{"compound": "an O vacancy with added NH near the interface of Al2SiO5 on GaN(0001)", "system": "0.8 Å into the amorphous Al2SiO5 from interface 1, the Ga face, (0001), of GaN against Al2SiO5", "method": "HISS", "remark": "one site in one model; shallow levels aren't counted", "q(E_F = E_VBM), GaN [e]": 2, "stable charge state for the Fermi level at the GaN conduction band minimum [e]": 0.00}
{"compound": "a-InGaZnO (In:Ga:Zn = 1:3:6)", "system": "Zn atom (bonded to 5 O; 3.48 Å from the defect) at interstitial H (charge +1; as a hydroxyl; nearest metals Ga at 2.5 Å, Zn at 2.6 Å, In at 3.0 Å, Zn at 3.0 Å and Zn at 3.1 Å)", "method": "HSE06 on r²SCAN geometries", "remark": "such values missed their lab check; a learned potential made the glass", "⁶⁷Zn quadrupolar coupling constant C_Q [MHz]": 18.8}
{"compound": "aqueous cleavage of the Si-O bond of Si(CH3)2-O in the ring Si(CH3)2O(SiH2O) (a cluster model of a low-k organosilicate) by F⁻", "system": "3 further explicit waters, etchant at 1 mol/L, associative path", "method": "ωB97M-V/SMD//B3LYP-D4", "remark": "this method missed its lab check", "electronic energy of TS1 (Si–F bond formation) relative to the isolated reactants [kJ mol⁻¹]": -24.9, "adduct-intermediate electronic energy measured from the reactants at infinite separation [kJ mol⁻¹]": -65.2, "electronic energy of the second transition state (Si–O bond breaking) with respect to the isolated reactants [kJ mol⁻¹]": -59.7, "electronic energy ΔE of the product complex referenced to the free reactants [kJ mol⁻¹]": -114.8}
{"compound": "reaction RuF* → Ru* + F* on Ru/Si-terminated CsCl-type RuSi(110) precovered with 14.4 Ru per nm²", "system": "0.97 nm² cell", "method": "harmonic transition-state theory on RPBE//rev-vdW-DF2", "remark": "the surface itself rearranges; the program warned about an electronic state", "log10 of the forward rate coefficient in s⁻¹ at 200 °C": 2.3, "log10 of the forward rate coefficient in s⁻¹ at 300 °C": 4.1, "log10 of the forward rate coefficient in s⁻¹ at 400 °C": 5.4, "300 °C reverse rate constant per site at unit coverages, log10(k/s⁻¹)": 6.1}
{"compound": "zircon (ZrSiO₄)", "system": "lithium substituting for zirconium (Li_Zr)", "method": "r²SCAN with HSE06 band edges + a polaron self-interaction correction", "remark": "an unsure finite-size correction; a charge may not be stable; such peaks were too low in GaN", "peak photon energy emitted if electron capture by the -2 charge state is radiative [eV]": 3.20}
{"compound": "ordered Hf₀.₅Zr₀.₅O₂", "space_group": "Pc, no. 7", "system": "vacancy–silicon defect pair (V_Hf–Si_Hf), polar orthorhombic phase, Hf and Zr in alternate (001) planes, charge -4, C1 symmetry, local vibrational mode: the 3rd highest of 3, mainly a stretch of O-Si", "method": "RPBE at r²SCAN's lattice", "remark": "its lab check passed, but had no case like this; may lie within the host's longitudinal optical band", "harm. freq. [cm⁻¹]": 799}
{"compound": "zinc-blende Ge₀.₅Si₀.₅", "system": "fluorine substituting for germanium (F_Ge)", "method": "DD-RSH-CAM", "remark": "unreliable, as a larger cell changes the relaxation energy greatly", "reorganization energy for electron capture by the q = 0 defect [eV]": 0.55}
{"compound": "formation of NH₃ and AlCl₃(H₂O) from HCl and AlCl₂(NH₂)(H₂O) in aqueous solution", "system": "undissociated molecules at 1 mol/L in pure water, no explicit solvent", "method": "DLPNO-CCSD(T)/CBS//B3LYP-D4 plus ωB97M-V/SMD solvation", "remark": "checked against only a few measurements", "free energy of reaction ΔG_r (T = 25 °C) [kJ mol⁻¹]": 6.0}
{"compound": "AlP (F-43m) at 6.25% Zn occupancy of the Al site (1.5×10²¹ Zn atoms per cm³)", "system": "periodic array of neutral dopants, at the undoped r2SCAN lattice, no spin-orbit coupling", "method": "HSE06 on r²SCAN geometries", "remark": "this method missed its lab check", "calculated doping-induced band gap change between the host-like band edges [eV]": -0.075}
{"compound": "gas-phase protolysis MnCp2 + HI → MnCpI + CpH", "method": "transition-state theory with Eckart tunneling on PW6B95-D3(BJ)//ωB97X-D3(BJ)", "remark": "the same calculation in ωB97M-V missed its lab check on rates; a ground state's spin is unsure", "log10 k at 100 °C (high-pressure limit, k in cm³ molecule⁻¹ s⁻¹)": -15.2, "log10 k at 200 °C (high-pressure limit, k in cm³ molecule⁻¹ s⁻¹)": -14.8, "log10 k at 300 °C (high-pressure limit, k in cm³ molecule⁻¹ s⁻¹)": -14.4, "log10 k at 400 °C (high-pressure limit, k in cm³ molecule⁻¹ s⁻¹)": -14.1}
{"compound": "gaseous CoCp(C4H6)", "system": "name: (butadiene)(cyclopentadienyl)cobalt", "method": "binary-encounter-Bethe (BEB) theory on Hartree-Fock orbitals with an ωB97M-V threshold", "remark": "not checked against measurements; its ionization threshold is unsure", "electron-impact total ionization cross section (TICS) at 50 eV [Å²]": 21.9, "electron-impact total ionization cross section (TICS) at 70 eV [Å²]": 23.7, "electron-impact total ionization cross section (TICS) at 100 eV [Å²]": 23.6, "electron-impact total ionization cross section (TICS) at 200 eV [Å²]": 19.6, "electron-impact total ionization cross section (TICS) at 500 eV [Å²]": 12.0, "electron-impact total ionization cross section (TICS) at 1000 eV [Å²]": 7.44}
{"compound": "aqueous conversion of [Mg(C4H3O6)(H2O)4]⁻ (octahedral, singlet, ligand bound by 1 alcohol O and 1 alcohol OH, protonated at coordinated alcohol O) to [Mg(C4H4O6)(OH)(H2O)2]⁻ (octahedral, singlet, ligand bound by 1 alcohol OH and 2 carboxyl O, protonated at alcohol O and coordinated alcohol O)", "system": "balanced by liquid water; ligand, in any protonation state: L-tartrate", "method": "LC-ωPBE-D3(BJ)/SMD//B3LYP-D4 with no outer waters", "remark": "not checked against measurements", "standard free energy change ΔG° at 25 °C [kJ mol⁻¹]": -11.3}
{"compound": "4H-silicon carbide", "system": "iridium substituting for silicon (Ir_Si), 4H polytype, charge -2, spin 3/2, on the hexagonal site of Si, about C3v symmetry, nucleus: Si with 4 C at 1.83 to 1.90 Å, 3.07 Å from the atom with the most spin, mean of 6 alike", "method": "DD-PBE0 on HSE06 geometries", "remark": "the isotropic part lacks core polarization", "Si-29 contact hyperfine constant [MHz]": -5.39, "axial spin-dipolar term b of the ²⁹Si A-tensor (A∥ = a_iso + 2b) [MHz]": -0.22}
{"compound": "bare Ir(111) surface", "system": "Cl atom (bonded to W, and to Ir of the surface; Cl-W 2.40 Å, Cl-surface Ir 2.40 Å; one of 2 alike) of intact adsorbed WCl5, coverage 0.98 per nm²", "method": "r²SCAN ΔSCF on r²SCAN+rVV10 geometries", "remark": "its lab check passed, but had no case like this", "Cl 2p3/2 core-level binding energy (CLBE, Fermi-level reference, aligned to one measured peak) [eV]": 198.47}
{"compound": "reaction Mo((CH3)3CN)2(N(CH3)2)2* → Mo((CH3)3CN)2(N(CH3)2)* + N(CH3)2* on Si-terminated tetragonal MoSi2(112) precovered with 2.4 N(CH3)2 per nm²", "system": "1.65 nm² cell", "method": "RPBE//rev-vdW-DF2", "remark": "the surface itself rearranges; the layer rearranges into a higher form than its reference, and a lower one may exist; the clean surface was searched harder than the layer; it binds differently on the clean surface", "change in transition-state energy from the clean surface, with both energies relative to the gas [eV]": 2.99}
{"compound": "CH2CHCCH adsorbed on Al-terminated NiAl(100)", "method": "rev-vdW-DF2", "zero-point energy change on adsorption (ΔZPE) [eV]": 0.02, "net Bader charge of the adsorbate [e]": -2.92, "ΔΦ_ads at an area of 1.0 nm² per adsorbate [eV]": -0.13, "maximum harmonic vibrational wavenumber of the adsorbate [cm⁻¹]": 2983}
{"compound": "an O vacancy with added H and OH near the interface of HfO2/SiO2 on Si(001)", "system": "0.1 Å into the amorphous SiO2 from interface 1, the upper (001) face of Si against SiO2", "method": "r²SCAN", "remark": "one site in one model; this method missed its lab check", "equilibrium Si-H bond length, charge state 0 [angstrom]": 1.497, "Si-H stretch harmonic vibrational frequency in the 0 charge state [cm⁻¹]": 2101, "anharmonic Si–H stretching frequency, charge state 0 [cm⁻¹]": 2017, "Si-D stretch frequency in the harmonic approximation, charge state 0 [cm⁻¹]": 1512, "anharmonic fundamental Si–²H stretch wavenumber, charge state 0 [cm⁻¹]": 1468}
{"compound": "RhCl(CO)₂ adsorbed on Rh(211) with an B precoverage of 10.3 nm⁻²", "system": "1.07 nm² cell", "method": "rev-vdW-DF2", "remark": "it may split as it lands", "net Bader charge of the adsorbate [e]": -0.65, "change in work function due to adsorption [eV]": 0.39, "maximum harmonic vibrational wavenumber of the adsorbate [cm⁻¹]": 1861}
{"compound": "a Ge dangling bond (backed by three Ge) near the interface of HfO2 on Ge(001)", "system": "0.7 Å into the Ge from interface 2, the lower (001) face of Ge against HfO2, total charge 0, reaction: Ge-H + H2O → Ge-OH + H2", "method": "r²SCAN", "remark": "one path at one site in one model; may include a change elsewhere in the stack; only H's modes are counted; not checked against measurements", "forward-barrier shift from zero-point motion with hydrogen [eV]": -0.155, "ZPE(TS) − ZPE(initial state), D isotope [eV]": -0.110, "zero-point energy correction to the reverse barrier for hydrogen [eV]": -0.003, "ΔZPE of the reverse barrier with deuterium [eV]": -0.002, "ZPE(final state) − ZPE(initial state), H isotope [eV]": -0.152, "ZPE correction to the reaction energy (D) [eV]": -0.107}
{"compound": "acetic acid adsorbed on bare amorphous HfO2", "system": "coverage 0.84 per nm², reacted: split into C2H3O2 (on Hf) and H (on O), 1 O-H bond opened", "method": "RPBE-D3//r²SCAN+rVV10", "remark": "not checked against measurements; one small patch, and a learned potential made the glass; other products may be lower", "adsorption energy of the reacted state relative to the gas-phase molecule (negative if exothermic) [eV]": -2.10}
{"compound": "β-Si3N4(0001) with 6.0 NH2 and 6.0 NH per nm²", "system": "reaction N-H* + SbCl3 → N-SbCl2* + HCl (first ligand exchange), 1.50 nm² cell", "method": "r²SCAN+rVV10", "zero-point energy correction to the adsorption energy before reaction [eV]": 0.02, "change in the reaction energy on including ZPE, for separated reactants going to separated products [eV]": -0.13}
{"compound": "CH₂ adsorbed on a Ru(0001) slab already carrying 3.1 Me-amd per nm²", "system": "1.59 nm² cell, Me-amd: N,N'-dimethylacetamidinate", "method": "rev-vdW-DF2", "net Bader charge of the adsorbate [e]": -0.50, "change in work function due to adsorption [eV]": -0.01, "maximum harmonic vibrational wavenumber of the adsorbate [cm⁻¹]": 2911}
{"compound": "freestanding AlN thin film with (100) surfaces and 8 cation layers derived from the Fm-3m rocksalt structure", "system": "2×2 cell, with 2 HF taken up on each face per 32 Å² cell", "method": "LDA on r²SCAN+rVV10 geometries", "remark": "not checked against measurements; it may have no barrier to the lower form; sensitive to the arrangement of H; only metastable", "absolute vacuum-level difference between the two surfaces [eV]": 0.00}
{"compound": "zincite (zinc(II) oxide)", "system": "silicon–nitrogen defect pair (Si_Zn–N_O), charge +1, Cs symmetry, local vibrational mode: the highest of 10, shared by the defect's N and Si", "method": "HSE06 at r²SCAN's lattice", "remark": "its lab check passed, but had no case like this", "harm. freq. [cm⁻¹]": 942}
{"compound": "a-InGaZnO (In:Ga:Zn = 2:1:2)", "system": "Zn atom (bonded to 4 O; 3.82 Å from the defect) at an O vacancy holding two H (charge 0; as two H on metals; the missing O was bonded to 1 In, 1 Ga and 1 Zn; nearest metals Ga at 1.7 Å, Zn at 2.1 Å, In at 2.2 Å, Zn at 3.4 Å and Ga at 3.5 Å)", "method": "r²SCAN", "remark": "not checked against measurements; a learned potential made the glass; with the core hole its sign may differ", "Zn 1s XPS binding energy shift (initial-state approximation) referenced to the mean of all Zn sites in the defect-free film [eV]": -0.07, "initial-state chemical shift of the Zn 1s XPS binding energy from the same atom's defect-free value [eV]": -0.26}
{"compound": "Al_Ni substitutional defect at the coincidence interface of NiSi₂(111) terminated by Si and TiN(111) terminated by N", "system": "one solute atom per 0.88 nm², matched at 7:12 surface cells, rotated by 10.9°, TiN strained by -2.8% and -2.8%", "method": "r²SCAN", "remark": "not checked against measurements; an idealized interface, with no sites tried inside the TiN; may not be fully relaxed; the conductor would break within itself first; the fracture surfaces are metastable", "fracture-surface segregation energy of a substitutional solute relative to bulk NiSi₂, solute on the NiSi₂ side (negative if bound) [eV]": -3.31}
{"compound": "diamond cubic Si", "space_group": "Fd-3m", "system": "Se on Si's site next to Zn on Si's site, charge +1, spin 1/2, about Cs symmetry, nucleus: Se with 3 Si at 2.44 to 2.45 Å and 1 Zn at 2.62 Å, part of the defect, 3.99 Å from the atom with the most spin", "method": "HSE06", "remark": "probably depends on the cell's size; the isotropic part lacks core polarization; in a test radical the isotropic part was over 25% off the all-electron value", "Fermi contact hyperfine parameter a of ⁷⁷Se [MHz]": -14.8, "anisotropic ⁷⁷Se hyperfine coupling constant b (A∥ = a + 2b) [MHz]": 2.89}
{"compound": "the reaction MoOCl3* → MoCl3* + O* on Mo(110) precovered with 10.7 CO per nm²", "system": "1.12 nm² cell", "method": "harmonic transition-state theory on optB88-vdW//rev-vdW-DF2", "remark": "the same calculation in rev-vdW-DF2 missed its lab check on clean surfaces' barriers; the saddle has no imaginary mode on a rigid slab; an earlier saddle may be higher; may be too fast, as any rise to the separated fragments isn't counted", "log10 γ (reaction probability per gas-phase collision with the surface, no blocking by the layer, 300 °C)": -3.9}
{"compound": "gas-phase protolysis Sc(Me-amd)Cp2 + N2H4 → Sc(NH2NH)Cp2 + HMe-amd", "system": "HMe-amd: N,N'-dimethylacetamidine, Me-amd: N,N'-dimethylacetamidinate", "method": "PBE0-D3(BJ)//ωB97X-D3(BJ)", "remark": "the same calculation in ωB97M-V missed its lab check on transition metals' reaction enthalpies", "ΔH of reaction at 298 K [kJ mol⁻¹]": 66.6}
{"compound": "isolated Ta adatom on strained Pt(111) (in-plane ε_xx = ε_yy = −1.5%)", "method": "r²SCAN+rVV10", "remark": "not checked against measurements; the program warned about an electronic state", "surface migration energy by the hopping mechanism, easiest direction [eV]": 0.153}
{"compound": "the reaction SiC(CH3)(NCH3)2* → Me-amd* + Si* on Ni/Si-terminated NiSi(010) (axes b < a < c)", "system": "Me-amd: N,N'-dimethylacetamidinate", "method": "harmonic transition-state theory on optB88-vdW//rev-vdW-DF2", "remark": "the same calculation in rev-vdW-DF2 missed its lab check on barriers", "300 °C reverse rate constant per site at unit coverages, log10(k/s⁻¹)": 1.0}
{"compound": "single Nb atom on bicrystalline freestanding monolayer h-BN, 21.8° tilt boundary, 5-7 ring structure with N-N bonds", "method": "r²SCAN+rVV10", "remark": "this method missed its lab check; the highest hop lies on one face, not in the crossing", "energy at the penetration transition state, referenced to the free atom [eV]": -0.10, "relative energy of the pass-through transition state (zero: Nb atom in its bulk) [eV]": 6.66, "relative energy of the pass-through transition state (zero: adatom on pristine sheet) [eV]": 0.83}